Computed values

Task: estimate the DFT (r2SCAN) result for Mn2NiO6Rb2 in C2/m, No. 12.
Answer: mass per unit volume 4.98 g cm⁻³ and cohesive energy 4.51 eV per atom

Q: What does DFT (r2SCAN) give for β-ferrous selenide in P4/nmm, No. 129 (without spin polarization)?
A: The heat of formation is -0.03 eV per atom.
Measurements on FeSe (P4/nmm) find a formation enthalpy of -75.3 kJ/mol, or -0.39 eV/atom (298 K).

Q: What does r2SCANh give for B24Cu6S13 in F23, No. 196?
A: The atomic volume is 13.7 Å3/atom.

Q: What does r2SCAN+rVV10 give for Br10Li3Tl3 in P-1, No. 2?
A: The heat of formation is -1.04 eV per atom.

Task: estimate the r2SCAN+U result for Cs3NiO4 in I-42m.
Answer: maximum local moment m_max 2.09 μ_B, magnetisation μ_0M 0.00 T and FM stabilisation energy against the most favourable competing order -2 meV per magnetic atom

Task: estimate the DFT (r2SCAN) result for IrRuSn2Zr2 in P-4m2, No. 115.
Answer: heat of formation -0.59 eV per atom

Task: estimate the PBEsol+DMFT at 600 K with a fixed double counting result for AlB4Fe2Mn2 in Immm, No. 71 (double counting: fixed, kelvin: 600).
Answer: magnetic-ion contribution to the states at the poorer edge of the DMFT gap (0 if there is no gap or a wide band sets it) 0.0 %

Task: estimate the DFT-PBE result for CuS6 in C2.
Answer: mass per unit volume 1.79 g cm⁻³, E_hull (compound itself excluded from the hull) 76 meV per atom and cohesive energy 3.11 eV per atom

Task: estimate the DFT (r2SCAN) result for TlPd3Se5 in P31m.
Answer: net spin moment 0.00 Bohr magnetons per atom

Q: What does r2SCAN+U give for Co3O6Sb2 in P-1, No. 2 (remark: the magnetic order is undecided)?
A: The maximum local moment m_max is 2.60 μ_B, the magnetisation μ_0M is 0.19 T and the FM stabilisation energy against the most favourable competing order is -2 meV per magnetic atom.

Task: estimate the DFT (r2SCAN) result for FeCoRuP in P4/nmm.
Answer: mass per unit volume 8.62 g cm⁻³, E_hull (compound itself excluded from the hull) 261 meV per atom, cohesive energy 4.93 eV per atom and density of states at the Fermi level 0.37 per eV per atom

Q: What does r2SCANh give for bismuth scandium oxide in Pnma, No. 62?
A: The calculated E_g^dir is 4.10 eV, the calculated energy gap including spin-orbit interaction is 3.58 eV, the mass per unit volume is 7.72 g cm⁻³ and the E_hull (compound itself excluded from the hull) is 45 meV per atom.